Computed values

rhombohedral ordered Mg0.4Zn0.6O [R3m] (under an applied pressure of 3 GPa) was studied in DFT-PBEsol, where its cell length a equals 3.210 Å, its unit cell dimension c equals 39.02 Å, its density ρ equals 4.646 g cm⁻³, its mean nearest-neighbor separation equals 1.956 Å, its minimum distance from Zn to its nearest neighbors equals 1.958 Å and its distance from zinc to the furthest atom in its first coordination sphere equals 1.972 Å. Within DFT (r2SCAN), hexagonal NaSb [P63/mmc] is found to have a density ρ of 3.282 g cm⁻³, a mean nearest-neighbor separation of 2.984 Å, a cell length a of 5.324 Å, a unit cell dimension c of 5.968 Å and a shortest interatomic distance involving Na of 2.984 Å. Experiment gives NaSb (monoclinic, P21/c) a density of 4.03 g/cm³ (calculated from crystal structure). monoclinic ordered MgGe0.5Si0.5N2 [Pc] (under an applied pressure of 5 GPa) was studied in DFT-PBEsol, where its lowest zone-center optical phonon frequency (negative if imaginary) equals 167.3 cm⁻¹, its average ε∞ equals 4.660 and its long-wavelength index of refraction (isotropic average) equals 2.159. trigonal Zr3Si5C8 [P3m1] (uniaxially strained by -1% along [0001]) was studied in DFT (LDA), where its direction-averaged hole mass mh (harmonic mean) equals 0.346 m_e.